Calculations on the Rh monomer at an A step (square microfacet) on Ir(111) with r²SCAN+rVV10 (remark: this method missed its lab check on metal adatoms) yield an adatom adsorption energy at the lower step edge, referenced to the isolated atom (negative if bound) of -5.982 eV.